First-principles data

Compound & Space group & Functional & Remark & Enthalpy of formation [eV atom⁻¹] & experimental value \\
\hline
BaGa₄Se₇ & Pc & revPBE+D3 & - & -0.87 & - \\
CsCdInTe₃ & C2/c & optB88-vdW & - & -0.66 & - \\
cubic perovskite TlMnCl₃ & - & r2SCAN+D3 & D3 may have made this false & -1.54 & - \\
SrSeO4 & P21/c & RPBE & - & -1.54 & formation enthalpy = -1143 kJ/mol (298 K) \\
alpha-CaB₄O₇ & - & LDA & - & -2.94 & formation enthalpy = -3340.9 kJ/mol (298 K) \\
KBO₂ & R3̄c & rVV10 & - & -2.44 & formation enthalpy = -981.6 kJ/mol (298.15 K) \\
alpha-BiB3O6 & C2 & LDA & - & -2.44 & - \\
Fe3Al2Si4 & Cmcm & OFR2 & - & -0.37 & - \\
cubic EuF₂ & - & PBE0 & - & -3.99 & formation enthalpy = -1188 kJ/mol \\
As2O5 & P212121 & BEEF-vdW, with its ensemble's spread & - & -1.01 & formation enthalpy = -924.9 kJ/mol \\
trirutile ZnTa₂O₆ & - & GGA-PBE & - & -2.52 & - \\
NbAu₂ & P6/mmm & vdW-DF-cx & - & -0.19 & - \\